DFT results

crystal, symmetry, case, method, shortest distance from Cu to the nearest Cu [Å], shortest distance from Cu to the nearest Al [Å], shortest distance from Al to the nearest Al [Å]
copper dialuminide (CuAl2), I4/mcm, "random distribution of Cu on the Al sublattice, 6.2 per 100 lattice sites, or 9% of the Al sites", DFT-PBEsol, 2.32, 2.44, 2.66